Computed values

zinc blende boron nitride, Co diffusing interstitially, +1 charge state, unpaired electrons: 2
functional: RPA+ on HSE06's orbitals
remark: this method missed its lab check
E_m (3D): 1.43 eV

Y2O3, O migration by the vacancy mechanism, bixbyite, charge +2
functional: DFT-HSE06
remark: not checked against measurements
energy barrier of the shortest elementary jump (2.92 Å): 0.94 eV

ZnSe, Hf migration by the interstitial mechanism, zinc-blende, charge +4
functional: RPA+ on r2SCAN's orbitals
remark: In r2SCAN a form with the displaced host atom further from the guest, or the host further rearranged, lies up to 0.1 eV below the lowest compact form; this method missed its lab check
E_m (3D): 0.94 eV

indium phosphide, N diffusing interstitially, neutral, unpaired electrons: 1
functional: RPA+ on HSE06's orbitals
remark: In r2SCAN, at the highest saddle, a mostly filled level lies 0.20 eV above the host's conduction edge, so with that method's gap the defect may not hold this charge there; The program warned of gap_may_close and lost_moment
E_m (3D): 1.44 eV

β-gallium oxide, Mo diffusing interstitially, +4 charge state, unpaired electrons: 2
functional: DFT-r2SCAN
remark: r2SCAN's barrier changed by +0.31 eV from the smaller supercell to the larger, so it may not be converged in the cell's size; In r2SCAN a form with the displaced host atom further from the guest, or the host further rearranged, lies up to 0.3 eV below the lowest compact form; this method missed its lab check
diffusion barrier along [0 0 1]: 1.30 eV

gallium nitride, N vacancy migration, +3 charge state
functional: DFT-r2SCAN
remark: not checked against measurements
energy barrier of the shortest elementary jump (3.18 Å): 2.92 eV

zinc oxide, N diffusing interstitially, +1 charge state, unpaired electrons: 2
functional: RPA+ on HSE06's orbitals
remark: this method missed its lab check
E_m (3D): 2.80 eV

B2 ScMg [Pm-3m], Mg migration by the interstitial mechanism, path: the easiest
functional: r2SCAN on a learned potential's paths
migration barrier: 0.16 eV

MgO [Fm-3m], Ga migration by the vacancy mechanism, rock-salt, on Mg's site, paired with a vacancy of Mg, charge -1
functional: DFT-r2SCAN
E_m (3D): 2.05 eV
highest transition-state energy among solute hops: 1.94 eV

zinc blende boron arsenide, Sb diffusing interstitially, +1 charge state
functional: DFT-HSE06
E_m (3D): 3.21 eV

fluorite-type calcium fluoride, O diffusing interstitially, neutral
functional: DFT-HSE06
E_m (3D): 0.49 eV

bixbyite indium oxide, Ga diffusing interstitially, +3 charge state
functional: DFT-r2SCAN
E_m (3D): 1.01 eV

gallium arsenide, Sn diffusing interstitially, neutral
functional: DFT-HSE06
remark: The lowest form's or the saddle's largest moves, in the smaller cell and then in HSE06, add up to over 0.8 Å, so HSE06's value is less sure
E_m (3D): 0.76 eV

diamond-cubic carbon, Sb diffusing interstitially, neutral, unpaired electrons: 1
functional: DFT-r2SCAN
E_m (3D): 5.75 eV

3C-silicon carbide, Mn diffusing interstitially, +2 charge state, unpaired electrons: 5
functional: RPA+ on HSE06's orbitals
remark: this method missed its lab check
E_m (3D): 2.59 eV

orthorhombic disilicon dinitride oxide, Sb diffusing interstitially, -1 charge state
functional: DFT-HSE06
migration energy barrier along the [0 0 1] direction: 0.75 eV